{"formula": "CuNbO3", "sg": "C2/m", "xc": "PBE", "lattice constant a [Å]": 5.427, "lattice constant b [Å]": 9.585, "lattice constant c [Å]": 6.433, "density [g/cm³]": 4.338, "mean distance to the nearest neighbour [Å]": 1.889, "β of the conventional cell [°]": 110.7}
{"formula": "CGe4Si7", "sg": "Cm", "case": "neutral Si monovacancy (site 3 of 7), supercell size: 36 atoms", "xc": "PBEsol", "density of states within about 0.4 eV of the Fermi level [states/eV per atom]": 0.165}
{"formula": "Nb2Se8I", "sg": "I422", "xc": "PBEsol", "volume [Å³ per atom]": 25.8}
{"formula": "GeSi2(001) slab", "sg": "C2/c", "case": "6.5 Å thick hydrogen-passivated film", "xc": "HSE06@PBE", "ionization potential [eV]": 5.04}
{"formula": "B3N2P", "sg": "P3m1", "case": "(11-20) surface, 8.3 Å film", "xc": "PBEsol", "calculated band gap [eV]": 0.00}
{"formula": "W2SSe3", "sg": "C2/m", "case": "sheet, 1 layer", "xc": "HSE06@PBE", "calculated band gap [eV]": 2.17}
{"formula": "PbGeCSi", "sg": "R3m", "xc": "SCAN", "remark": "doubtful: it includes the strain energy of another functional's geometry", "energy of formation [eV per atom]": 0.57}
{"formula": "ordered TiGe0.5Si0.5O4", "sg": "C2", "xc": "r2SCAN+D3(BJ)-ATM", "remark": "doubtful: it includes the strain energy of another functional's geometry", "energy of formation [eV per atom]": -2.76}
{"formula": "Ti4HfRuC2N4", "sg": "C2", "xc": "PBE", "remark": "doubtful: it includes the strain energy of another functional's geometry", "energy of formation [eV per atom]": -1.14}
{"formula": "Al2InB3Sb5As", "sg": "P1", "xc": "r2SCAN", "volume [Å³ per atom]": 23.5}
{"formula": "YSc2InN4(100) slab", "sg": "I-4m2", "case": "9.3 Å slab", "xc": "PBEsol", "electron affinity [eV]": 2.78}
{"formula": "Ta2NbC3(110) slab", "sg": "I4/mmm", "case": "8.9 Å slab", "xc": "PBEsol", "surface energy [J/m²]": 1.81}
{"formula": "PtNiSi", "sg": "P3m1", "xc": "PBE", "energy of formation [eV per atom]": -0.53}
{"formula": "CdHgZnS3(11-20) slab", "sg": "P3m1", "case": "8.2 Å slab", "xc": "LDA", "remark": "doubtful: it includes the strain energy of another functional's geometry", "surface energy [J/m²]": 0.42}
{"formula": "Ga2AsN", "sg": "P-4m2", "xc": "PET-OMAD-S (machine-learned potential)", "bulk modulus [GPa]": 104}
{"formula": "BaMn2P2", "sg": "I4/mmm", "case": "(101) surface, 7.2 Å film", "xc": "PBEsol", "mean distance to the nearest neighbour [Å]": 2.419, "distance between the film's outermost nuclei [Å]": 6.059, "shortest distance between two atoms [Å]": 2.214}
{"formula": "pyrite-type SnO2", "sg": "Pa-3", "xc": "RPBE", "remark": "doubtful: it includes the strain energy of another functional's geometry", "energy of formation [eV per atom]": -1.36, "lab value": "SnO2 (P42/mnm): formation enthalpy -577.6 kJ/mol (298 K)"}
{"formula": "alpha-Bi2Se3", "case": "nanosheet, 1 monolayer", "xc": "r2SCAN+D3(BJ)", "ionization potential [eV]": 6.19}
{"formula": "Na4CuPdF8", "sg": "P-1", "xc": "r2SCAN+rVV10", "largest spin moment on one atom [μB]": 0.761}
{"formula": "BaAgO2", "case": "(001) slab, thickness t ≈ 9 Å (ordered-cell indices), Rb substitution at the outermost Ba sites", "xc": "PBE", "work function [eV]": 4.58}
{"formula": "V2MnCoSb2(11-20) slab", "sg": "R3m", "case": "8.3 Å slab", "xc": "LDA", "remark": "doubtful", "electron affinity [eV]": 4.27}
{"formula": "ordered Ge0.75Si0.25O2", "sg": "C2/m", "case": "neutral Si monovacancy, 48-atom supercell, referenced to the pure elements", "xc": "r2SCAN", "defect formation energy [eV]": 15.59}
{"formula": "NiNb2S5", "sg": "Cmcm", "xc": "PBEsol", "density of states within about 0.4 eV of the Fermi level [states/eV per atom]": 0.281}
{"formula": "Sc3In2N5", "sg": "C2/m", "case": "neutral N interstitial, 30-atom cell, from the pure elements", "xc": "PW91", "remark": "doubtful: it includes the strain energy of another functional's geometry", "defect formation energy [eV]": 3.56}
{"formula": "TaMoS4", "sg": "Pmmn", "case": "Se dopant on a S site (next to 1 Mo and 2 Ta), 1 of 16 replaced", "xc": "r2SCAN+D3(BJ)", "substitution energy [eV]": 0.52}
{"formula": "V3CrTe6", "sg": "R-3", "xc": "revPBE", "remark": "doubtful: it includes the strain energy of another functional's geometry", "energy of formation [eV per atom]": -0.32}
{"formula": "Mg3Sn", "case": "(0001) film, about 10 Å thick, with Zn for the outermost Mg", "xc": "PBEsol", "work function [eV]": 4.31}
{"formula": "KAs4O6Cl", "sg": "P6/mmm", "case": "Bi substituting for As, 1 in 12", "xc": "PBE+D3(BJ)", "calculated widest gap near the Fermi level [eV]": 2.902, "calculated gap between filled and empty levels [eV]": 2.902}
{"formula": "HfW3O8", "sg": "C2/m", "xc": "PBE", "remark": "doubtful: it includes the strain energy of another functional's geometry", "energy of formation [eV per atom]": -2.13}
{"formula": "AgCu(001) slab", "sg": "C2/m", "case": "17.2 Å slab", "xc": "vdW-DF-C09", "remark": "doubtful: it includes the strain energy of another functional's geometry", "surface energy [J/m²]": 1.64}
{"formula": "Mg2Zn2Si4P5N3", "sg": "P1", "xc": "SevenNet-l3i5 (machine-learned potential)", "volume [Å³ per atom]": 16.3}
{"formula": "Cu3Al4", "sg": "C2/m", "case": "(100) surface, 13.1 Å film", "xc": "EAM (force field)", "surface energy [J/m²]": 1.22}